Compound & Symmetry & Case & Functional & Remark & Result \\
\hline
non-crystalline In–Ga–Zn oxide with [In]:[Ga]:[Zn] = 4:2:3 & - & H atom (neighbours Ga at 1.58 Å (which has 3 O), Zn at 1.94 Å (3 O); nearest O at 2.59 and 2.81 Å) at an O vacancy holding two H (charge +2; as one H on metal and a hydroxyl; the missing O was bonded to 1 In, 1 Ga and 2 Zn; nearest metals Ga at 1.8 Å, Zn at 2.1 Å, In at 2.5 Å, Zn at 2.9 Å and Zn at 3.5 Å) & HSE06 on r²SCAN geometries & such values missed their lab check, which had only other elements; a learned potential made the glass & ²H quadrupolar coupling constant (C_Q) 0.073 MHz; asymmetry η$_{Q}$ of the quadrupole coupling tensor 0.30 \\
missing O atom with H added, near the boundary of amorphous Al$_{2}$O$_{3}$ on amorphous InGaZnO$_{4}$ & - & within non-crystalline InGaZnO$_{4}$, 0.7 Å from interface no. 2 & DFT (r2SCAN) & one site in one model; the passivant doesn't stay bonded at the defect; this method missed its lab check & O-H bond distance, charge state +3 0.969 Å; harmonic O-H stretch wavenumber, charge state +3 3694 cm^-1; anharmonic O-H stretch vibration wavenumber, q = +3 3514 cm^-1; harmonic O-D stretch wavenumber at charge state +3 2689 cm^-1; anharmonic ν(O-D), q = +3 2593 cm^-1 \\
α-quartz SiO2 & P3221 & C on O's site next to interstitial H, charge 0, spin 1/2, about C1 symmetry, nucleus: O with 2 Si at 1.61 to 1.62 Å, 2.8 Å from the atom with the most spin & hybrid DFT (HSE06) & - & p-orbital spin population in the atom's PAW sphere 0.011 electrons \\
bimolecular gas-phase insertion step SiCl$_{2}$ + TiBr$_{4}$ → Ti(SiBrCl$_{2}$)Br$_{3}$ & - & - & CCSD(T)//ωB97X-D3(BJ) & the same calculation in ωB97M-V missed its lab check on transition metals' reaction enthalpies & enthalpy change from reactants to products at 298 K -71.5 kJ mol⁻¹ \\
freestanding Hf$_{0.5}$Zr$_{0.5}$O$_{2}$ membrane with (100) faces and 8 cation layers, derived from the tetragonal P42/nmc polymorph & - & Miller indices referred to a 3.6 × 3.6 × 5.2 Å cell, alternating Hf and Zr planes, 2 O each replaced by 2 F per surface per 37 Å² cell & r²SCAN+rVV10 & not checked against measurements; it may have no barrier to the lower form; only metastable & cation layer 1 effective coordination number (layers numbered from the surface, mean of top and bottom) 5.3; cation layer 2 effective coordination number (layers numbered from the surface, mean of top and bottom) 7.0; cation layer 3 effective coordination number (layers numbered from the surface, mean of top and bottom) 6.9; cation layer 4 effective coordination number (layers numbered from the surface, mean of top and bottom) 6.8 \\
clean (111) facet of Cu & - & reaction Hf(NEtMe)4 → Hf(NEtMe)3* + NEtMe* (Hf(NEtMe)4 = tetrakis(ethylmethylamido)hafnium) at a full inhibitor layer of ethanol (bound by EtOH → C2H5O* + ½ H2; 4.7 per nm²), 1.48 nm² supercell, gas pressure 10 Pa & transition-state theory on r²SCAN+rVV10 & not checked against measurements; from a constrained structure, not a true saddle; the inhibitors move aside, over an unknown barrier; with estimated vibrations & log10 of the frequency factor for reaction of the adsorbed molecule in s⁻¹ at 250 °C 10.9; log10[k(250 °C)/s⁻¹] for the adsorbed precursor state reacting 0.1 \\
H out-diffusion at the Pt(111) surface & - & adsorbed hydrogen at 14.8 atoms per nm² (7 per cell), only the most loosely bound atom below the surface, moving from its most favorable site between 2.15 and 4.3 Å deep to the most favorable one at most 2.15 Å deep & r²SCAN+rVV10 on rescaled rev-vdW-DF2 geometries & not checked against measurements & overall barrier height excluding zero-point energy 0.08 eV \\
otherwise H-covered Si(001)-2×1, with its top three layers of Ge & - & reaction Cl* + H* → HCl(g) (recombinative desorption) with one atom from each of two neighbouring top atoms that aren't dimerised (GeH-Cl and GeH-H), 2.36 nm² cell & HSE06-D3(BJ)//r²SCAN+rVV10 with a ωB97M-V cluster correction & r2SCAN+rVV10 missed its lab check on barriers; a lower path may exist & ΔE‡ 2.25 eV; activation energy of the reverse reaction starting from the adsorbed products 1.87 eV \\